Simulation summary

crystal, space group, system, functional, remark, formation energy E_f [eV]
Cd2ZnTe3, "Pm, monoclinic", "neutral Zn vacancy defect (Vac_Zn) (site 1 of 2), 24-atom cell, from the pure elements", r2SCAN, -, 2.66
La2Pt3Zn2, P21/m, "neutral La interstitial, 28-atom cell, from the pure elements", PET-MAD-S 1.6 (machine-learned potential), -, 3.02
Pd2P, "P31m, trigonal", "neutral H at an interstitial site (H_i), 27-atom cell, P-rich", MACE-MPA-0 (machine-learned potential), -, 0.52
InGaB2As4, "P1, triclinic", "neutral Ga vacancy defect (Vac_Ga), 32-atom cell, from the pure elements", SevenNet-l3i5 (machine-learned potential), -, 0.73
BaAu3Si, "R3, rhombohedral", "neutral Si vacancy defect (Vac_Si), 35-atom cell, from the pure elements", HSE06, doubtful: it includes the strain energy of another functional's geometry, 1.38
CaLa9Y2, "P4/mmm, tetragonal", "neutral La vacancy defect (Vac_La) (site 1 of 4), 24-atom cell, from the pure elements", PBEsol, -, 1.30
Ta3Pd, "Pm-3n, cubic", "neutral Ta vacancy defect (Vac_Ta), 32-atom cell, Pd-rich", HSE06, doubtful: it includes the strain energy of another functional's geometry, 2.33
LaNbO4, "P2/c, monoclinic", "neutral La vacancy defect (Vac_La), 24-atom cell, from the pure elements", HSE06, doubtful: it includes the strain energy of another functional's geometry, 14.74
TiPt2SSe5, "P3m1, trigonal", "neutral Se vacancy defect (Vac_Se) (site 2 of 5), 36-atom cell, from the pure elements", rVV10, -, 1.68
MgB2C2, "Pnnm, orthorhombic", "neutral C self-interstitial (C_i), 60-atom cell, from the pure elements", r²SCAN+rVV10, -, 4.43
SrCaPb2Te4, "P2/m, monoclinic", "neutral Te vacancy defect (Vac_Te) (next to 1 Ca, 3 Pb and 2 Sr), 32-atom cell, from the pure elements", PET-MAD-S 1.6 (machine-learned potential), -, 3.27
K3Mn2O8, "R-3m, rhombohedral", "neutral O vacancy defect (Vac_O) (2-fold site), 26-atom cell, from the pure elements", BEEF-vdW, doubtful: it includes the strain energy of another functional's geometry, 2.58
LaH2Cl, -, "neutral H vacancy defect (Vac_H) (6-fold site) in a sheet, 72-atom cell, from the pure elements", HSE06, doubtful: it includes the strain energy of another functional's geometry, 1.13
MgY3Co8, "R3m, rhombohedral", "neutral Y vacancy defect (Vac_Y) (next to 12 Co and 4 Y), 36-atom cell, from the pure elements", LDA, doubtful: it includes the strain energy of another functional's geometry, 2.53
Zn8S3Te5, Pm, "neutral Zn vacancy (site 5 of 8), 32-atom cell, from the pure elements", r²SCAN+SOC, doubtful: it includes the strain energy of another functional's geometry, 2.18
Ag3SbF12, "P-1, triclinic", "neutral F self-interstitial (F_i), 32-atom cell, from the pure elements", r2SCAN, doubtful, -0.09